With DFT (r2SCAN), we obtain for an O atom (bonded to 2 Ga and 2 Zn; 3.43 Å from the defect) at an O vacancy (charge 0; the missing O was bonded to 2 In and 1 Ga; nearest metals Ga at 1.5 Å, In at 1.8 Å, In at 2.4 Å, Zn at 3.2 Å and Zn at 3.2 Å) in melt-quenched amorphous InGaZnO₄ (quench rate 3 K/ps) (remark: such values missed their lab check; a learned potential made the glass) a ¹⁷O quadrupole coupling constant (C_Q) of 3.30 MHz and an EFG tensor asymmetry of 0.55.

Calculations on an O atom (bonded to 1 In, 1 Ga and 1 Zn; 3.81 Å from the defect) at interstitial H (charge -1; as a hydroxyl; nearest metals Zn at 2.5 Å, In at 2.6 Å, Zn at 2.6 Å, Zn at 2.9 Å and Zn at 3.0 Å) in amorphous 1:1:2 indium-gallium-zinc oxide with LAK on r²SCAN geometries (remark: such values missed their lab check; a learned potential made the glass; it may ionize in a larger cell; metals trap two of the electrons, and in HSE06 such forms are almost never as stable as charge +1; includes a lasting rearrangement of the glass) yield a ¹⁷O quadrupole coupling constant (C_Q) of 5.13 MHz.

With HSE06 on r²SCAN geometries, we obtain for an O atom (bonded to 3 Ga; 2.75 Å from the defect) at an O vacancy holding one H (charge -1; as H on metal; the missing O was bonded to 3 Ga; nearest metals Ga at 1.6 Å, Ga at 1.9 Å, Ga at 2.4 Å, Ga at 3.2 Å and Ga at 3.5 Å) in non-crystalline Ga₂O₃ (remark: such values missed their lab check; a learned potential made the glass; metals trap two of the electrons, and in HSE06 such forms are almost never as stable as charge +1; the sign means little, as η is near 1) a ¹⁷O quadrupole coupling constant (C_Q) of -3.34 MHz.

Calculations on an O atom (bonded to 3 In; 3.35 Å from the defect) at an O vacancy holding one H (charge +1; as H on metal; the missing O was bonded to 4 In; nearest metals In at 2.2 Å, In at 2.2 Å, In at 2.4 Å, In at 2.6 Å and In at 3.6 Å) in non-crystalline In₂O₃ with DFT (r2SCAN) (remark: such values missed their lab check; a learned potential made the glass; includes a lasting rearrangement of the glass) yield a ¹⁷O quadrupole coupling constant (C_Q) of 3.78 MHz and an EFG tensor asymmetry of 0.24.

With DFT (r2SCAN), we obtain for an O atom (bonded to 1 In, 1 Ga and 1 Zn; 3.20 Å from the defect) at an O vacancy (charge 0; the missing O was bonded to 2 In, 1 Ga and 1 Zn; nearest metals Zn at 1.5 Å, In at 1.9 Å, Ga at 2.5 Å, In at 2.6 Å and Zn at 3.1 Å) in amorphous 2:1:2 indium-gallium-zinc oxide (remark: such values missed their lab check; a learned potential made the glass; the sign means little, as η is near 1) a ¹⁷O quadrupole coupling constant (C_Q) of 3.89 MHz and an EFG tensor asymmetry of 0.99.

With DFT (r2SCAN), we obtain for an O atom (bonded to 2 In, 1 Ga and 1 Zn; 3.02 Å from the defect) at an O vacancy (charge 0; the missing O was bonded to 3 In and 1 Ga; nearest metals In at 1.5 Å, In at 1.9 Å, Ga at 2.4 Å, In at 2.8 Å and Zn at 3.2 Å) in amorphous In-Ga-Zn oxide (In:Ga:Zn = 2:1:1) (remark: such values missed their lab check; a learned potential made the glass; includes a lasting rearrangement of the glass) a ¹⁷O quadrupole coupling constant (C_Q) of 2.12 MHz and an EFG tensor asymmetry of 0.52.

With r²SCAN with semicore states, we obtain for an O atom (bonded to 4 Zn at 1.91 to 2.18 Å) in amorphous 1:1:4 indium-gallium-zinc oxide (defect-free, melt-quenched sample 4) (remark: such values missed their lab check; a learned potential made the glass; the sign means little, as η is near 1) a ¹⁷O quadrupole coupling constant (C_Q) of -1.08 MHz.

Calculations on an O atom (bonded to 2 In and 1 Ga; 3.56 Å from the defect) at an O vacancy holding one H (charge +1; as H on metal; the missing O was bonded to 2 In and 1 Ga; nearest metals In at 2.0 Å, In at 2.2 Å, Ga at 2.9 Å, In at 3.3 Å and In at 3.9 Å) in amorphous 4:1:1 indium-gallium-zinc oxide with DFT (r2SCAN) (remark: such values missed their lab check; a learned potential made the glass; includes a lasting rearrangement of the glass) yield a ¹⁷O quadrupole coupling constant (C_Q) of 4.73 MHz and an EFG tensor asymmetry of 0.81.

Calculations on an O atom (bonded to 4 In; 2.96 Å from the defect) at an O vacancy holding one H (charge -1; as H on metal; the missing O was bonded to 4 In; nearest metals In at 2.2 Å, In at 2.2 Å, In at 2.2 Å, In at 2.3 Å and In at 3.6 Å) in amorphous In-Ga-Zn oxide (In:Ga:Zn = 10:1:1) with LAK on r²SCAN geometries (remark: such values missed their lab check; a learned potential made the glass; it may ionize in a larger cell; metals trap two of the electrons, and in HSE06 such forms are almost never as stable as charge +1) yield a ¹⁷O quadrupole coupling constant (C_Q) of 1.97 MHz.

Calculations on an O atom (bonded to 4 In; 3.93 Å from the defect) at interstitial H (charge -1; as H on metal; nearest metals In at 1.9 Å, In at 2.0 Å, In at 2.7 Å, In at 2.9 Å and In at 3.4 Å) in amorphous In-Zn oxide (In:Zn = 5:1) with LAK on r²SCAN geometries (remark: such values missed their lab check; a learned potential made the glass; usually not the lowest form at this charge; includes a lasting rearrangement of the glass) yield a ¹⁷O quadrupole coupling constant (C_Q) of -3.20 MHz.

Calculations on an O atom (bonded to 2 In and 1 Zn; to 3 In and 1 Zn without the defect; 3.25 Å from the defect) at interstitial H (charge -1; as H on metal; nearest metals In at 1.8 Å, Zn at 1.8 Å, Ga at 2.8 Å, In at 2.9 Å and Zn at 3.0 Å) in amorphous 4:2:3 indium-gallium-zinc oxide with HSE06 on r²SCAN geometries (remark: such values missed their lab check; a learned potential made the glass; usually not the lowest form at this charge) yield a ¹⁷O quadrupole coupling constant (C_Q) of 2.43 MHz.

With DFT (r2SCAN), we obtain for an O atom (bonded to 3 Ga and 1 Zn at 1.89 to 2.29 Å) in amorphous 1:4:1 indium-gallium-zinc oxide (defect-free, melt-quenched sample 1) (remark: such values missed their lab check; a learned potential made the glass) a ¹⁷O quadrupole coupling constant (C_Q) of -4.29 MHz and an EFG tensor asymmetry of 0.55.